Calculated properties

CaZnAl2 (R-3m) was studied in HSE06, where its N(E) within ~0.2 eV of E_F equals 0.349 states/eV per atom, its Fermi-surface average of v_F equals 7.617 10⁵ m/s, its Voigt–Reuss–Hill shear modulus equals 31.57 GPa, its VRH Young's modulus equals 77.30 GPa, its stiffness matrix element C11 equals 112.0 GPa and its stiffness matrix element C12 equals 25.05 GPa.